Computed values

magnesium scandium tin oxide (MgSc2SnO6) (No. 164); MACE-MPA-0 (machine-learned potential) (remark: doubtful: it relaxed to a cell whose proportions differ from the given one's by over 8%; without LO-TO splitting); highest Γ-point phonon frequency: 824 cm-1
BaAu3Si (I4mm); DFT-PBEsol (remark: without LO-TO splitting); highest Γ-point phonon frequency: 308 cm-1
Ca4La (R-3m); DFT-PBEsol (remark: without LO-TO splitting); highest Γ-point phonon frequency: 154 cm-1
Mg-Y-Pd-Sn compound MgYPd4Sn2 (No. 166); MACE-MPA-0 (machine-learned potential) (remark: without LO-TO splitting); highest Γ-point phonon frequency: 252 cm-1
Sb2SSeTe (No. 12); rVV10 (remark: without LO-TO splitting); highest Γ-point phonon frequency: 195 cm-1
Mg-Nb-Rh compound Mg4NbRh5 (No. 123); PET-OMAD-S (machine-learned potential) (remark: without LO-TO splitting); highest Γ-point phonon frequency: 339 cm-1
BaBiS2F (P4/nmm); DFT-PBEsol (remark: without LO-TO splitting); highest Γ-point phonon frequency: 360 cm-1
CsIF (No. 139); SevenNet-l3i5+D3(BJ) (machine-learned potential) (remark: without LO-TO splitting); highest Γ-point phonon frequency: 245 cm-1